DFT results

[HSE06 ΔSCF on r²SCAN+rVV10 geometries] clean m-HfO2(-111), Hf atom (in C9H24HfN3; bonded to 3 N, and to 3 O of the surface) of the adsorbed product of the step Hf(NEtMe)4 → Hf(NEtMe)3* + NEtMe*, adsorbed at a surface density of 0.76 × 10¹⁴ per cm² (remark: its lab check passed, but had no case like this; the product may have lower forms; less sure for a transition metal in a compound): core-level Hf 4f7/2 binding-energy shift (relative to the substrate's own line) = -0.37 eV